| Crystal | Symmetry | Functional | Result |
|---|---|---|---|
| C26H24N2O6 | #2 | r2SCAN+SOC | spin splitting of the valence band 0.00 meV; valence-band spin-splitting constant 0.00 eV Å; spin splitting of the conduction band 0.00 meV; k-linear conduction-band spin-splitting coefficient 0.00 eV Å |
| Na4FeIn3O8 | #166 | hybrid DFT (HSE06) | theoretical band-gap energy 3.5 eV |
| PdCr2Ta4Se12 | #12 | r2SCAN+rVV10 | enthalpy of formation -0.8 eV atom⁻¹ |
| In2SiF6 | #186 | DFT (r2SCAN) | electron effective mass for density of states calculations 2.8 m₀; effective DOS N_c (T = 300 K) 1.2e+20 cm^-3; energy of the next conduction band above the lowest one 0.34 eV; effective mass (holes) 3.8 m₀; m*_DOS,h 11 m₀; valence band effective density of states N_v at 300 K 9.6e+20 cm^-3 |
| Ce2Zn5Pb | #63 | DFT (r2SCAN) | R at λ = 450 nm 50 %; R at λ = 550 nm 50 %; R at λ = 633 nm 54 %; R at λ = 650 nm 55 % |
| Ca3Y2UN6 | #12 | hybrid DFT (HSE06) | theoretical lowest direct bandgap 2.83 eV; bandgap calculated with spin–orbit coupling (SOC) 2.71 eV; theoretical smallest direct gap including spin–orbit coupling (SOC) 2.79 eV |
| TlFeO2Br2 | #25 | r2SCAN+U+rVV10 shifted to the HSE06 gap | refractive index for 589 nm light polarised parallel to the a-axis 2.55; refractive index along the b axis at 589 nm 2.35; refractive index along the c axis at 589 nm 2.52 |
| Au5Bi2 | #12 | DFT (r2SCAN) | bandgap calculated with spin–orbit coupling (SOC) 0.00 eV |